DFT-r2SCAN run on Ca2Mg3Rh2 in C2/m finished: Mg–Rh nearest-neighbor distance = 2.67 Å, Ca–Rh nearest-neighbor distance = 2.99 Å
r²SCAN+rVV10 run on Rb3PmSm2S6 in C2/m finished: electron m* (∥ a) = 0.50 m₀, electron m* (∥ b) = 0.50 m₀, me* (⊥ ab) = 0.70 m₀